## R3m Ga3PO7(11-20)/Pn-3m SiC2N4(100) junction
r²SCAN+rVV10 with HSE06 band edges results
valence offset (film less substrate): -2.92 eV
conduction offset (film less substrate): -3.01 eV

## P6/mmm TaB2(10-12)/P6_3/mmc Mg(10-10), fit 4
r²SCAN+rVV10 results
work of separation: 2.39 J/m²
shortest distance across: 2.47 Å
contact potential: 0.446 eV

## Pm-3m CsPbF3(110)/I4/mmm Ca4Sb2O(001), fit 2
r²SCAN+rVV10 results
work of separation: 0.648 J/m²
shortest distance across: 2.19 Å
interface dipole: -1.10 eV

## Hg0.25Mg0.75S0.875Te0.125–Al0.875Ga0.125P0.375Sb0.625 heterointerface (substrate: InP(110))
HSE06 + SOC results
remark: this method failed a lab check: barrier for electrons
electron barrier from the first layer into the second: 0.539 eV

## F-43m CdSe(110) on Fm-3m HfO2(110), fit 2
r²SCAN+rVV10 results
work of separation: 0.690 J/m²
shortest distance across: 2.23 Å
interface dipole: 1.44 eV

## Pm-3m NiAl(110)/F-43m GaSb(110)
r²SCAN+rVV10 results
shortest distance across: 2.38 Å
interface dipole: 0.596 eV

## strontium bismuth oxide Sr4Bi2O [I4mm]
derived from HSE06 and from an estimate of the branch point (r²SCAN+rVV10) results
shifted height of the branch point above the valence-band top: 0.661 eV

## P4/nmm HfSiS(001) on Pm-3m ZrRh3(100)
r²SCAN+rVV10 results
work of separation: 2.24 J/m²
shortest distance across: 2.22 Å
contact potential: -0.0227 eV